Calculated properties

Compound, Symmetry, Functional, Modulus of rigidity [GPa], Young's modulus of elasticity [GPa]
Cs2Na2B10O17, No. 15, r2SCAN+rVV10, 27, 67